Crystal, Symmetry, System, Theory, Remark, Result
D019 WIr3, -, "As at the W position, substituted fraction x = 1/6", r2SCAN, -, substitution energy 2.37 eV
YbVO4, I41/amd, "(110) surface, 4.9 Å film", HISS, -, net magnetic moment μ 0.17 μ_B/atom
rutile VO2, -, "(110) facet, 6.4 Å thin film", r2SCAN+D3(BJ)-ATM, -, net magnetic moment μ 0.33 μ_B/atom
trigonal ordered TaWS0.5Se3.5, P3m1, "Bi at the Se position (site 3 of 7), substituted fraction x = 1/21", MS0, doubtful: it includes the strain energy of another functional's geometry, substitution energy 2.41 eV